crystal & space group & theory & remark & result \\
\hline
CuSnZnO$_{3}$ & #99 & DFT (LDA) & doubtful: it relaxed to a cell whose proportions differ from the given one's by over 8% & volume 13.0 Å^3/atom \\
hexagonal lanthanum(III) chloride & - & DFT-PBE & doubtful & hole conductivity effective mass (directional harmonic mean) 1.742 mₑ \\